DFT results

## LiFeO3 (P1)
HSE06 hybrid DFT results
remark: not the ground state
calculated widest gap near the Fermi level: 2.369 eV
calculated gap between filled and empty levels: 2.369 eV
largest spin moment on one atom: 2.632 μB

## A15 Mo3Sn, zirconium at the molybdenum position, substitution level 1/24
r2SCAN+SOC results
density of states within about 0.4 eV of the Fermi level: 0.537 states/eV per atom